Calculated properties

Al₀.₇₅Sc₀.₂₅N with 6.25% cation-site Zr doping compensated by 2.08% cation-site vacancies in the layered-hexagonal (h-BN-type) phase, layers held planar, wz (0001) in-plane lattice, ε_∥ = -3%, 1 SQS, Al₃₂Sc₁₂Zr₃N₄₈; r2SCAN (remark: not checked against measurements); lattice constant a 3.180 Å; lattice constant c 4.762 Å